Calculated properties

[PET-OMAD-S (machine-learned potential)] InAu₂Sb (R3̄m, #166): G_VRH = 13.39 GPa, Young's modulus (Voigt–Reuss–Hill average) = 38.07 GPa, C11 = 125.9 GPa, C12 = 72.82 GPa, C13 = 70.64 GPa, C33 = 80.60 GPa
[PET-OMat-S (machine-learned potential)] Ca₂Fe₂OS₂F₂ (I4/mmm, #139): G_VRH = 34.93 GPa, Young's modulus (Voigt–Reuss–Hill average) = 90.24 GPa, C11 = 161.8 GPa, C12 = 66.15 GPa, C13 = 38.01 GPa, C33 = 85.92 GPa
[PET-OMat-S (machine-learned potential)] TiWCN (I4₁md, #109): G_VRH = 135.3 GPa, Young's modulus (Voigt–Reuss–Hill average) = 349.4 GPa, C11 = 617.8 GPa, C12 = 164.3 GPa, C13 = 140.3 GPa, C33 = 426.4 GPa
[MACE-MPA-0 (machine-learned potential)] Ti₂V₂Ru (R3̄m, #166): G_VRH = 38.57 GPa, Young's modulus (Voigt–Reuss–Hill average) = 106.3 GPa, C11 = 197.4 GPa, C12 = 94.38 GPa, C13 = 128.0 GPa, C33 = 236.5 GPa
[r²SCAN] Tl₂BiAsTe₄ (P2/m, #10): G_VRH = 19.82 GPa, Young's modulus (Voigt–Reuss–Hill average) = 49.68 GPa, Poisson's ratio (Hill) = 0.253, longitudinal sound velocity v_l (polycrystalline) = 2.834 km s⁻¹, shear sound speed (polycrystalline) = 1.630 km s⁻¹, elastic Debye temperature θ_D = 167.2 K
[SevenNet-l3i5 (machine-learned potential)] Sc₄As₃Se (Pm3̄m, #221): G_VRH = 39.06 GPa, Young's modulus (Voigt–Reuss–Hill average) = 101.5 GPa, C11 = 140.3 GPa, C12 = 56.08 GPa, C44 = 37.15 GPa, Poisson's ratio (Hill) = 0.299
[GGA-PBEsol] InGaAlSb₃ (P3m1, #156): G_VRH = 25.51 GPa, Young's modulus (Voigt–Reuss–Hill average) = 65.10 GPa, C11 = 85.56 GPa, C12 = 31.43 GPa, C13 = 26.89 GPa, C33 = 94.49 GPa
[PET-OMat-S (machine-learned potential)] Mg₆LaTi (P4/mmm, #123) (remark: not the ground state): G_VRH = 26.38 GPa, Young's modulus (Voigt–Reuss–Hill average) = 65.79 GPa, C11 = 93.06 GPa, C12 = 4.47 GPa, C13 = 32.98 GPa, C33 = 62.82 GPa